First-principles data

HSE06+rVV10 on r2SCAN+rVV10 geometries gives Nb adatom on free-standing graphene with a divacancy having 4 edge C atoms substituted by O (remark: the same calculation in r2SCAN+rVV10 missed its lab check; a lower state that displaces an atom of the sheet isn't counted) a binding energy at the most stable site, relative to the free atom (positive = bound) of 4.06 eV and a lowest-energy-site energy with respect to an adatom on the pristine monolayer of -2.86 eV.
transition-state theory on optB88-vdW//r2SCAN+rVV10 predicts that the reaction [C4H9O3P]H* + Mo(NtBu)2(NMe2)2 → [C4H9O3P]Mo(NtBu)2(NMe2)* + HNMe2 (Mo(NtBu)2(NMe2)2 = bis(tert-butylimido)bis(dimethylamido)molybdenum) at a full inhibitor layer of butylphosphonic acid (bound by BuPO3H2 → PC4H10O3* + ½ H2; 5.9 per nm²), less one molecule per cell, on bare Mo(110) (1.54 nm² cell, gas at 10 Pa) (remark: not checked against measurements; from a constrained structure, not a true saddle; the final products' energy is unknown; the reference layer relaxed to a lower form; with estimated vibrations) has a log10 of the net rate per site in s⁻¹ at 150 °C, for this reaction in the absence of competing ones of -49.8, a log10 of the net rate per site in s⁻¹ at 250 °C, for this reaction in the absence of competing ones of -41.5 and a log10 of the net rate per site in s⁻¹ at 350 °C, for this reaction in the absence of competing ones of -35.9.
HSE06 hybrid DFT gives Ti<sub>i</sub> in 4H-carborundum (4H polytype, charge +3, spin 1/2, about Cs symmetry, nucleus: C with 4 Si at 1.77 to 1.90 Å, 3.96 Å from the atom with the most spin) a smallest-magnitude principal component of the carbon-13 HFC tensor of 4.62 MHz, an intermediate-magnitude principal value of the ¹³C hyperfine tensor of 4.75 MHz, a largest-magnitude principal component of the carbon-13 HFC tensor of 7.35 MHz and a core-polarization contribution to the ¹³C isotropic hyperfine coupling constant of -0.49 MHz.
r2SCAN+rVV10 + transition-state theory with a kT/h prefactor gives germanium dangling bond with two Ge neighbors and one O neighbor, near the interface between Ge(001) and GeO<sub>2</sub> (0.9 Å into the Ge from interface 1, total charge 0, reaction: Ge• + H2 → Ge-H + H) (remark: one path at one site in one model; the released atom ends up bonded, not free; not checked against measurements) a log10(k<sub>forward</sub> [s⁻¹]), ZPE included, at 125 °C of -1.4 and a log10(k<sub>forward</sub> [s⁻¹]), ZPE included, at 400 °C of 4.7.
r2SCAN-D4/SMD//B3LYP-D4 predicts that the aqueous cleavage of the Si-N bond of SiCl(OH)2-NHSiH3 (a cluster model of nitride with leftover Cl) by acid hydrolysis with H3O⁺ (3 further explicit waters, etchant at 1 mol/L, associative path) (remark: this method missed its lab check; ωB97M-V's Si-N barriers are far below those from measured etch rates) has an activation free energy at 25 °C (largest rise from the reactants or any earlier minimum) of 56.6 kJ/mol and a per-bond log10 TST rate (rate in s⁻¹) for 1 M etchant at T = 25 °C of 2.9.
HSE06 ΔSCF on r2SCAN geometries predicts that the metal atom (of those within 4 Å) whose 1s level changes most at interstitial H (charge +1) in a-InGaZnO<sub>4</sub> (low density, 4.75 g/cc) (remark: not checked against measurements; a learned potential made the glass; some sites include a lasting rearrangement of the glass) has a 1σ of the Ga 2p CLS (N = 10 sites with Ga as that atom) of 0.42 eV and a 1σ of the In 3d CLS (N = 11 sites with In as that atom) of 0.24 eV.
rev-vdW-DF2 predicts that the reaction SiCl2OH* → SiCl2* + OH* on Si-terminated Mo3Si(110) (remark: not checked against measurements) has a Δ<sub>r</sub>E for separately adsorbed species of 0.36 eV.
HSE06 on r2SCAN geometries gives an O atom (bonded to 3 In and 1 Ga; to 3 In and 1 Zn without the defect; 3.85 Å from the defect) at an O vacancy holding one H (charge +1; as H on metal; the missing O was bonded to 1 In and 3 Zn; nearest metals Zn at 2.0 Å, Zn at 2.1 Å, Zn at 2.4 Å, In at 2.5 Å and In at 3.0 Å) in amorphous In-Ga-Zn oxide (In:Ga:Zn = 3:1:1) (remark: such values missed their lab check; a learned potential made the glass) a ¹⁷O QCC (C_Q) of -1.54 MHz.
one-shot HSE06 on r2SCAN+rVV10 orbitals and geometries gives a free-standing (100) slab of antipolar orthorhombic (Pbca) ZrO<sub>2</sub> with 6 cation layers (10.1 × 5.3 × 5.1 Å cell setting, +3% equibiaxial strain, adsorbate-free) (remark: not checked against measurements; it may have no barrier to the lower form; only metastable; the k-mesh can miss a band edge) a mean ionization potential (IP) of the top and bottom surfaces of 8.16 eV, an EA (average of both surfaces) of 3.19 eV and a computed bandgap energy (counting any surface states) of 5.0 eV.
r2SCAN meta-GGA predicts that Si<sub>3</sub>N<sub>4</sub> (trisilicon tetranitride) in P6<sub>3</sub>/m, no. 176 (β-Si<sub>3</sub>N<sub>4</sub> type, pure shear stress on the (0001) plane in the [-12-10] direction) has a strain energy at 21% shear strain of 155.1 meV atom⁻¹, a strain energy at 24.5% shear strain of 211.3 meV atom⁻¹, a strain energy at 28% shear strain of 277.2 meV atom⁻¹ and a strain energy at 28.9% shear strain of 295.5 meV atom⁻¹.
LAK on r2SCAN geometries gives an O atom (bonded to 3 In; 2.51 Å from the defect) at an O vacancy (charge +2; the missing O was bonded to 4 In; nearest metals In at 2.2 Å, In at 2.5 Å, In at 2.6 Å, In at 2.6 Å and In at 3.7 Å) in In-Ga-Zn oxide (amorphous, 10:1:1 metal atomic ratio) (remark: such values missed their lab check; a learned potential made the glass) a ¹⁷O QCC (C_Q) of 5.81 MHz.
r2SCAN with spin–orbit coupling + Boltzmann transport with a constant mean free path predicts that YNiAl2 in Cmcm (r2SCAN structure, axes a < c < b) (remark: the same calculation in r2SCAN missed its lab check; so anisotropic that a polycrystal's value can lie far from the mean) has a Hall carrier density at 295 K from the absolute value of the average Hall coefficient of 2.66 ×10²² cm⁻³ and a 295 K Hall mobility per nm of MFP of 1.33 cm² V⁻¹ s⁻¹.
HSE06 on r2SCAN geometries (VASP) gives Sn replacing B at the coherent twin interface with (111) twin plane in BAs (boron monoarsenide) in F-43m, no. 216 (rotational twin, charge state +1) (remark: not checked against measurements; uncertain by about 0.005 eV from the potential step across the fault) a dopant segregation energy at the site closest to the fault plane, taken from the side of the polar fault with the lower dopant energy, negative values meaning segregation is favored of -0.124 eV.
ωB97M-V/C-PCM//B3LYP-D4 predicts that the Ti–O bond-breaking reaction between OH⁻ and Ti(OH)<sub>3</sub>-OSi(OH)<sub>3</sub> (titanium silicate in the cluster approximation) under aqueous conditions (3 extra explicit H2O, [etchant] = 1 M, hydrolysis pathway) (remark: this method missed its lab check; the change with temperature is unreliable; the vibrations don't confirm a saddle; the metal has fewer neighbors than in many solids, so may react far more easily than its film; the metal may hold too few waters; ωB97M-V's barriers on metals are below measured ones; forms with a further bridge, which can be much lower, were left out) has a per-bond log10 TST rate (rate in s⁻¹) for 1 M etchant at T = 80 °C of 6.3.
HSE06 on r2SCAN geometries predicts that an O atom (neighbours In at 2.06 Å (which has 5 O), In at 2.20 Å (6 O), In at 2.27 Å (6 O); 3.36 Å from the defect) at an O vacancy (charge +1; the missing O was bonded to 4 In; nearest metals In at 2.1 Å, In at 2.1 Å, In at 2.4 Å, In at 2.4 Å and Ga at 3.8 Å) in amorphous In-Ga oxide (In:Ga = 2:1) (remark: not checked against measurements; a learned potential made the glass; it may ionize in a larger cell) has a ¹⁷O a<sub>iso</sub> of -36.3 MHz, a principal ¹⁷O hyperfine coupling constant of smallest magnitude of -26.1 MHz, an intermediate-magnitude principal value of the ¹⁷O hyperfine tensor of -26.3 MHz and a ¹⁷O hyperfine principal value (largest in magnitude) of -56.6 MHz.
PBE0-D3(BJ)/SMD//B3LYP-D4 gives aqueous Ti-O scission with HF<sub>2</sub>⁻ as the etching species (Ti(OH)<sub>2</sub>F-OTi(OH)<sub>3</sub> cluster for TiO<sub>2</sub>) (pathway other than the lowest located, new ligand first coordinates at the metal center, 3 additional waters treated explicitly, 1 molar etchant) (remark: this method missed its lab check; the metal has fewer neighbors than in many solids, so may react far more easily than its film; the metal may hold too few waters; ωB97M-V's barriers on metals are below measured ones; forms with a further bridge, which can be much lower, were left out) an activation free energy at 25 °C (largest rise from the reactants or any earlier minimum) of 61.9 kJ/mol.
r2SCAN+rVV10 predicts that charge-compensated Ca-doped tetragonal Hf<sub>0.25</sub>Zr<sub>0.75</sub>O<sub>2</sub> (P42/nmc) with Ca on 3.12% of cation sites and vacancies on 1.56% of O sites (unstressed, disorder represented by a single Zr<sub>24</sub>Hf<sub>7</sub>CaO<sub>63</sub> quasirandom cell) has a crystallographic density of 6.951 g/cm3 and an effective polar phonon frequency ω<sub>eff</sub> of 200 cm⁻¹.
RPBE//r2SCAN+rVV10 predicts that the etch step (*Ge)(*GeCl)(*Si)SiCl + Cl2(g) → (*GeCl)(*Si)SiCl2 + *GeCl (Cl2 breaking the Si-Ge back bond) on Si<sub>0.5</sub>Ge<sub>0.5</sub>(100)-(2×1) with one Cl per dimer atom (simulation cell with a 1.22 nm² cross-section parallel to the surface) (remark: not checked against measurements; one random arrangement of the alloy) has a pre-reaction adsorption energy, negative for a bound state of 0.12 eV and a ΔE<sub>rxn</sub> (separated reactants → product) of -0.09 eV.
r2SCAN+rVV10 predicts that HfI<sub>4</sub> on Ta-ended bare θ-TaN(0001) (not dissociated, surface concentration 1.12E14 cm-2) (remark: partly dissociated, with a bond stretched by over 18%; the surface is metastable, as it has a lower form) has a net Bader charge of the adsorbate of -1.58 e and a work function shift upon adsorption of -1.83 eV.
a collision-limit estimate on PBE0-D3(BJ) gives the gas-phase reaction Mo(NEtMe)4 → Mo(NEtMe)3 + NEtMe (remark: not checked against measurements) an upper bound on log10(k∞/s⁻¹) at 200 °C of -6.5, an upper bound on log10(k∞/s⁻¹) at 300 °C of -1.5 and an upper bound on log10(k∞/s⁻¹) at 400 °C of 2.0.
LAK + Boltzmann transport with a constant mean free path predicts that B2 LuAu in Pm-3m (r2SCAN structure) (remark: the same calculation in r2SCAN missed its lab check) has an initial slope dρ_H/dB of the ordinary Hall resistivity at 295 K (negative if electron-like) of 0.725 ×10⁻¹⁰ m³/C.
a collision-limit estimate on ωB97M(2)//PBE0-D3(BJ) predicts that the gas-phase reaction Cu(OEt) → Cu + OEt (remark: not checked against measurements) has an upper bound on log10(k∞/s⁻¹) at 200 °C of -12.0, an upper bound on log10(k∞/s⁻¹) at 300 °C of -7.0 and an upper bound on log10(k∞/s⁻¹) at 400 °C of -3.5.
r2SCAN meta-GGA gives Al_Hf in the Mo(110)–m-HfO<sub>2</sub>(010)–Mo(110) capacitor stack (mixed Mo/O site (1 Mo, 5 O), 2.9 Å from the electrode's outermost plane at interface 1, 9.4×10¹³ cm⁻²) (remark: one site in one model; includes another atom's leaving its site) a number of electrons donated to the metal gate by the defect, Bader partitioning of -0.46, a distance from the Al atom to its nearest bonded neighbour, O of 1.82 Å and a charge state of the Al atom by Bader charge partitioning of 2.58 e.
PBE0-D3(BJ)//ωB97X-D3(BJ) predicts that the gas-phase dissociative electron attachment e⁻ + InMe(NH3) → In(NH3) + CH3⁻ (remark: not checked against measurements) has an E<sub>th</sub> (thermochemical, 0 K) of 2.25 eV.